compound	functional	remark	result
In0.25Al0.375Ga0.375As/InGaAs (In fraction 0.3125) heterostructure, strained to InP (110)	HSE06 + SOC	-	ΔE_c (In0.3125Ga0.6875As relative to In0.25Al0.375Ga0.375As) -0.399 eV; ΔE_v (In0.25Al0.375Ga0.375As relative to In0.3125Ga0.6875As) -0.169 eV; calculated bandgap of In0.25Al0.375Ga0.375As 1.105 eV; calculated bandgap of In0.3125Ga0.6875As 0.537 eV
InAs/InAsP (P fraction 0.5) heterostructure, strained to GaSb (001)	HSE06 + SOC	-	ΔE_c (InAs0.5P0.5 relative to InAs) 0.230 eV; ΔE_v (InAs relative to InAs0.5P0.5) 0.117 eV; calculated bandgap of InAs 0.263 eV; calculated bandgap of InAs0.5P0.5 0.610 eV
Al0.875Ga0.125As0.375Sb0.625/Al0.3125Ga0.6875As0.6875Sb0.3125 heterostructure, strained to InP (001)	HSE06 + SOC	-	ΔE_c (Al0.3125Ga0.6875As0.6875Sb0.3125 relative to Al0.875Ga0.125As0.375Sb0.625) -0.304 eV; ΔE_v (Al0.875Ga0.125As0.375Sb0.625 relative to Al0.3125Ga0.6875As0.6875Sb0.3125) -0.041 eV; calculated bandgap of Al0.875Ga0.125As0.375Sb0.625 1.407 eV; calculated bandgap of Al0.3125Ga0.6875As0.6875Sb0.3125 1.062 eV
Sr0.5Pb0.5TiO3/YLuO3 on KTaO3(001)	a dielectric-dependent hybrid + SOC	this method failed a lab check: barrier for electrons	ΔE_c (YLuO3 relative to Sr0.5Pb0.5TiO3) 3.052 eV